BiCu6In in Pmm2, +3.6% biaxial strain in the (001) plane by PET-OMat-S (machine-learned potential) → energy relative to the unstrained cell 11.50 meV/atom, mean in-plane stress, positive in tension 2.958 GPa
AlLi2NiO4 in C2/m, +1.5% biaxial strain in the (001) plane by PET-OMat-S (machine-learned potential) → energy relative to the unstrained cell 2.935 meV/atom, mean in-plane stress, positive in tension 3.522 GPa
hcp copper, +2.25% biaxial strain in the (10-10) plane by MEAM (force field) → energy relative to the unstrained cell 7.992 meV/atom, mean in-plane stress, positive in tension 4.665 GPa
Cd3SSe2 in R3, +3% biaxial strain in the (0001) plane by PET-OMAD-S (machine-learned potential) → energy relative to the unstrained cell 12.57 meV/atom, mean in-plane stress, positive in tension 2.437 GPa
MnPtPdNi in Pmmm, +5.4% shear strain between [001] and [100] by SevenNet-0 (machine-learned potential) → energy relative to the unstrained cell 8.899 meV/atom, shear stress 3.852 GPa
C6MoSi2Ti3 in C2, +1% biaxial strain in the (001) plane by SevenNet-0 (machine-learned potential) → energy relative to the unstrained cell 1.242 meV/atom, mean in-plane stress, positive in tension 1.649 GPa
ReV4W3Zr4 in C2/m, +2% uniaxial strain along [100] by PBE → energy relative to the unstrained cell 2.926 meV/atom, uniaxial stress, positive in tension 2.805 GPa
Si6Ta2Ti in C222, -3% uniaxial strain along [010] by PET-MAD-S 1.6 (machine-learned potential) → energy relative to the unstrained cell 13.13 meV/atom, uniaxial stress, positive in tension -10.55 GPa
O3-lithium cobaltate, +1.5% uniaxial strain along [0001] by SevenNet-0 (machine-learned potential) → energy relative to the unstrained cell 0.594 meV/atom, uniaxial stress, positive in tension 1.537 GPa
GeSi4C4Sn in R3m, +1.6% biaxial strain in the (0001) plane by PBE (remark: doubtful) → energy relative to the unstrained cell 6.717 meV/atom
2H-copper(I) aluminate in P6_3/mmc, -1.2% biaxial strain in the (0001) plane by PBE → energy relative to the unstrained cell 3.088 meV/atom, mean in-plane stress, positive in tension -4.186 GPa
Ge2SiSn in Cm, -1% biaxial strain in the (100) plane by GFN1-xTB (tight binding) → energy relative to the unstrained cell 1.936 meV/atom, mean in-plane stress, positive in tension -1.228 GPa
HgSSeZn in R3m, +2% uniaxial strain along [0001], other dimensions held by Stillinger-Weber (force field) → energy relative to the unstrained cell 3.474 meV/atom, uniaxial stress, positive in tension 2.291 GPa
Sb4Se3Te3 in Pm, -2% uniaxial strain along [100] by PBE+D3(BJ) → energy relative to the unstrained cell 1.364 meV/atom, uniaxial stress, positive in tension -0.733 GPa
FeMnPt2 in I-4m2, -1.5% uniaxial strain along [001] by MACE-MPA-0 (machine-learned potential) → energy relative to the unstrained cell 1.668 meV/atom, uniaxial stress, positive in tension -2.453 GPa
Nb2Ru7Ta5 in P4/mmm, +1.5% biaxial strain in the (001) plane by PBEsol (remark: doubtful) → energy relative to the unstrained cell 6.568 meV/atom